First-principles data

With DFT-PBEsol, we obtain for LaNi2P2 [I4/mmm] a formation energy per atom of -1.08 eV/atom.
With DFT (LDA), we obtain for Ni$_{8}$Al$_{4}$Bi$_{3}$Sb [#8] a formation energy per atom of -0.26 eV/atom.
With DFT-PBEsol, we obtain for a sheet of W3SeS5 a formation energy per atom of -0.85 eV/atom.
With DFT-PBE, we obtain for Zn$_{3}$CdO$_{4}$ [#221] a formation energy per atom of -1.13 eV/atom.
Calculations on SnSi5GeC5 [Pm] with PET-MAD-S 1.6 (machine-learned potential) yield a formation energy per atom of 0.19 eV/atom.
With DFT-PBE, we obtain for CoAuCu$_{2}$Sn$_{4}$ [#156] a formation energy per atom of -0.07 eV/atom.
Calculations on wurtzite CdO [P63mc] with PBE+D3(BJ) (remark: doubtful: it includes the strain energy of another functional's geometry) yield a formation energy per atom of -1.04 eV/atom. Experiment gives CdO (monteponite, Fm-3m) a formation enthalpy of -61.7 kcal/mol (298 K).
With PBE+D3(BJ), we obtain for TiSnSe4 [P2/m] a formation energy per atom of -0.68 eV/atom.